{"formula": "LiCeF5", "sg": "I41/a", "xc": "HSE06", "calculated min. direct gap [eV]": 4.51, "calculated band gap with SOC [eV]": 4.33, "calculated smallest direct gap including spin–orbit coupling (SOC) [eV]": 4.33}
{"formula": "La3Ni2As2N3", "sg": "I4/mmm", "xc": "r2SCAN", "K_0 [GPa]": 137}